Calculated properties

Compound	Symmetry	Case	Method	Remark	a_iso(⁹¹Zr) [MHz]
ZrSiO4	I41/amd	F on O's site next to a vacancy of O, charge 0, spin 1/2, about Cs symmetry, nucleus: Zr with 7 O at 2.08 to 2.29 Å and 1 F at 2.09 Å, 4.37 Å from the atom with the most spin	PBEsol on HSE06 geometries	hardly checked against measurements for such a metal; this charge is never the stable one; much of the isotropic part may be the PAW potential's error; the isotropic part is numerically unsure by about 3 MHz; the orbital term is left out, and may be large; the isotropic part lacks core polarization	-10.1
monoclinic zirconium oxide	P2₁/c	F_O–Ti_Zr pair, charge -1, spin 1, on the O site with 3 Zr at a mean 2.09 Å, about C1 symmetry, nucleus: Zr with 7 O at 2.09 to 2.27 Å, 3.28 Å from the atom with the most spin	DD-PBE0 on HSE06 geometries	hardly checked against measurements for such a metal; the isotropic part is numerically unsure by about 3 MHz; the isotropic part lacks core polarization	1.86
hafnium zirconate (HfZrO₄)	Pc	Al_Zr–Ta_Hf pair, polar orthorhombic phase, Hf and Zr in alternate (001) planes, charge +1, spin 1/2, about C1 symmetry, nucleus: Zr with 7 O at 2.04 to 2.48 Å, 2.48 Å from the atom with the most spin	PBEsol on HSE06 geometries	hardly checked against measurements for such a metal; a lower, rearranged state exists; the isotropic part is numerically unsure by about 3 MHz; the isotropic part lacks core polarization	5.04
A-type lanthanum(III) oxide	-	Zr_La–Hᵢ pair, charge +1, spin 1/2, about C1 symmetry, nucleus: Zr with 5 O at 2.05 to 2.22 Å and 1 H at 2.42 Å, part of the defect, 2.42 Å from the atom with the most spin	DD-PBE0 on HSE06 geometries	hardly checked against measurements for such a metal; this charge is never the stable one; much of the isotropic part may be the PAW potential's error; the isotropic part is numerically unsure by about 3 MHz; the orbital term is left out, and may be large; the isotropic part lacks core polarization	-184
monoclinic hafnium dioxide	P2₁/c	Zr_Hf–Zr_Hf pair, charge -1, spin 1/2, about C1 symmetry, nucleus: Zr with 7 O at 2.09 to 2.30 Å, part of the defect and with the most spin	hybrid DFT (HSE06)	hardly checked against measurements for such a metal; much of the isotropic part may be the PAW potential's error; the isotropic part is numerically unsure by about 3 MHz; the orbital term is left out, and may be large; the isotropic part lacks core polarization	61.3